rhombohedral Sn6CuAg5 [#148]
functional: r²SCAN
density of states within about 0.4 eV of the Fermi level: 0.360 states/eV per atom

Hf4C2AsTe [P-6m2], P substituting for C, 1 in 8
functional: optPBE-vdW
density of states within about 0.4 eV of the Fermi level: 0.295 states/eV per atom

hexagonal YPd2Al3 [#191]
functional: r2SCAN+rVV10
density of states within about 0.4 eV of the Fermi level: 0.390 states/eV per atom

trigonal TiSi2 [#153], Ni_Si, 1 in 18
functional: MS0
density of states within about 0.4 eV of the Fermi level: 0.517 states/eV per atom

monoclinic Nb9Bi2S16 [#12], far pair
functional: optB88-vdW
density of states within about 0.4 eV of the Fermi level: 0.517 states/eV per atom

trigonal Hf6FeSe2 [#157], P_Se, 1 in 6
functional: r²SCAN
density of states within about 0.4 eV of the Fermi level: 0.604 states/eV per atom

Ba2Cu3O5 [C2/m], Zn substituting for Cu (4-fold site), 1 in 15
functional: GGA-PBEsol
density of states within about 0.4 eV of the Fermi level: 0.321 states/eV per atom

monoclinic Y3GeTe2 [#12]
functional: rev-vdW-DF2
density of states within about 0.4 eV of the Fermi level: 0.333 states/eV per atom

TaNbAgS4, neutral Ag_Nb in a sheet, 28-atom cell
functional: GGA-PBEsol
density of states within about 0.4 eV of the Fermi level: 0.442 states/eV per atom

tetragonal Hf2Cu2Ga [#127], neutral Cu_i, 30-atom cell
functional: BEEF-vdW
density of states within about 0.4 eV of the Fermi level: 0.634 states/eV per atom

trigonal Zr3W3Al2C4 [#156], Ta_Zr (site 2 of 3), 1 in 12
functional: HSE
density of states within about 0.4 eV of the Fermi level: 0.325 states/eV per atom

hexagonal Ca5Ir3O12 [#189], C_O (4-fold site), 1 in 24
functional: r2SCAN-L
density of states within about 0.4 eV of the Fermi level: 0.474 states/eV per atom

trigonal Sc4Ga2CN [#164]
functional: optB88-vdW
density of states within about 0.4 eV of the Fermi level: 0.528 states/eV per atom

rhombohedral Mg4Rh2AuCu [#166], neutral V_Mg (8-fold site), 32-atom cell
functional: HSEsol
density of states within about 0.4 eV of the Fermi level: 0.302 states/eV per atom

orthorhombic Ba2MgAg3Sn4 [#21], As_Sn (site 1 of 3), 1 in 12
functional: GGA-PBEsol
density of states within about 0.4 eV of the Fermi level: 0.415 states/eV per atom

tetragonal EuAu2Ge2 [#139]
functional: GGA-PBEsol
density of states within about 0.4 eV of the Fermi level: 1.570 states/eV per atom
spin polarisation near the Fermi level: 80.43 %
largest spin moment on one atom: 6.776 μB

tetragonal Mg12PdIn3 [#123]
functional: GGA-PBEsol
density of states within about 0.4 eV of the Fermi level: 0.389 states/eV per atom

tetragonal Mg2Rh5GaB2 [#127], Al_B, 1 in 8
functional: r2SCAN+SOC
density of states within about 0.4 eV of the Fermi level: 0.276 states/eV per atom

TaFe4Zn [F-43m], neutral Zn vacancy, 24-atom cell
functional: r²SCAN
density of states within about 0.4 eV of the Fermi level: 0.735 states/eV per atom
spin polarisation near the Fermi level: -20.21 %
net spin moment of the cell: 27.69 μB
largest spin moment on one atom: 2.219 μB

orthorhombic Ga4Al2P4SbAs [#65]
functional: GGA-PBEsol
density of states within about 0.4 eV of the Fermi level: 0.442 states/eV per atom

orthorhombic TiMo2NbSe8 [#25], neutral Ti_Mo (site 2 of 2), 24-atom cell
functional: r²SCAN
density of states within about 0.4 eV of the Fermi level: 0.548 states/eV per atom

orthorhombic Sr2IrPt3Al4 [#21], Zn_Pt (4-fold site), 1 in 9
functional: r²SCAN
density of states within about 0.4 eV of the Fermi level: 0.467 states/eV per atom

MgScIr4Ga2 [P4/mmm], neutral Ir-on-Ga antisite (site 1 of 2), 32-atom cell
functional: WC
density of states within about 0.4 eV of the Fermi level: 0.388 states/eV per atom

tetragonal IrNiSi [#129]
functional: BLYP
density of states within about 0.4 eV of the Fermi level: 0.805 states/eV per atom

orthorhombic NbWIr3Co3 [#38], Ru_Ir (site 1 of 2), 1 in 12
functional: HSE
density of states within about 0.4 eV of the Fermi level: 0.303 states/eV per atom
spin polarisation near the Fermi level: 4.85 %
net spin moment of the cell: 14.18 μB
largest spin moment on one atom: 1.950 μB

rhombohedral Ca5Y3S8 [#166], neutral V_Y, 32-atom cell
functional: GGA-PBEsol
density of states within about 0.4 eV of the Fermi level: 0.196 states/eV per atom

monoclinic K2MoCl4Br2 [#12]
functional: optPBE-vdW
density of states within about 0.4 eV of the Fermi level: 0.412 states/eV per atom
spin polarisation near the Fermi level: 99.69 %
largest spin moment on one atom: 1.641 μB

NbRu5NiAl5 [I-4m2]
functional: optB86b-vdW
density of states within about 0.4 eV of the Fermi level: 0.471 states/eV per atom

monoclinic Hf4TaSe10 [#12]
functional: HISS
density of states within about 0.4 eV of the Fermi level: 0.204 states/eV per atom

cubic WMo2Al [#225], Hg_Al, 25% Hg
functional: LDA
density of states within about 0.4 eV of the Fermi level: 0.805 states/eV per atom

Ba2Au4ZnGa3 [C222], Pb substituting for Ga (4-fold site), 1 in 9
functional: vdW-DF-cx
density of states within about 0.4 eV of the Fermi level: 0.496 states/eV per atom

tetragonal YbCoIn5 [#123], Pb_In (12-fold site), 1 in 20
functional: r2SCAN+SOC
remark: doubtful: the average over energy may be far from the value at the Fermi level itself, and can even change the other way
density of states within about 0.4 eV of the Fermi level: 1.444 states/eV per atom